When Be on Al's site next to a vacancy of N in wurtzite AlN (P63mc) (charge +2, atom: Be with 3 N at 1.69 to 1.70 Å, part of the defect) is calculated with PBEsol ΔSCF on r²SCAN geometries (remark: such values missed their lab check, which had only other elements), the Be 1s core-level shift with respect to Be_Al in the -1 charge state is 1.47 eV.